Computed values

| Compound | Symmetry | Case | Functional | Result |
|---|---|---|---|---|
| AlInS3Se3Zn3 | P1 | - | r2SCAN | volume 23 Å³ per atom |
| AuCdNiSr | R3m | +3% equibiaxial strain in (11-20) | PBEsol+DMFT | largest persistent d-electron local moment in the paramagnet 0.112 Bohr magnetons; instantaneous d-shell moment (maximum over sites) 0.897 Bohr magnetons; QP mass enhancement 1.279 |